DFT results

| Formula | System | Functional | Remark | Franck–Condon level for the 0 → +1 charge change, measured up from the VBM of orthorhombic HfO₂ [eV] | Reorganisation energy released in charge state +1 after vertical charge transition from 0 [eV] | Mass-weighted distortion ΔQ (+1/0) [amu^½ Å] |
|---|---|---|---|---|---|---|
| hydrogen interstitial near the interface between orthorhombic HfO₂(100) and amorphous SiO₂ | z = 6.4 Å into a-SiO₂ (z = 0 at interface 1), nearest bonded atoms 1 O at q = +1 and 1 Si at q = -1 | DFT-HSE06 | one site in one model; a metastable level; the H stays a proton, with its electrons on the stack's own atoms; this method missed its lab check; includes rebonding | 1.04 | 3.67 | 9.0 |